[r²SCAN] PbHgSSe (space group Pmm2): conduction-band effective mass = 0.25 m₀
[PBE+D3] CdZn3S2Te2 (space group P-4m2), +1.6% biaxial strain in the (001) plane: conduction-band effective mass = 0.10 m₀
[PBE] SnSi3C4 (space group P-43m, cubic), under biaxial strain of -1% in the (111) plane: conduction-band effective mass = 0.56 m₀
[PBE] K3TeF (space group Pm-3m, cubic), under biaxial strain of +2.4% in the (001) plane: conduction-band effective mass = 0.28 m₀